aluminum nitride (AlN), pair made of a Mg substitutional on Al and a vacant Al site, charge 0, spin 1, about Cs symmetry, nucleus: N with 3 Al at 1.89 to 1.90 Å, with the most spin; DD-PBE0 on HSE06 geometries (remark: the ground state is unsure; may be spin-contaminated); isotropic ¹⁴N hfcc: 12.7 MHz; ¹⁴N dipolar HFCC A_dip (A∥ = A_iso + 2A_dip): 18.9 MHz; ¹⁴N nuclear quadrupole coupling constant: 5.75 MHz; net unpaired spin inside the atomic Voronoi polyhedron: 0.854 electrons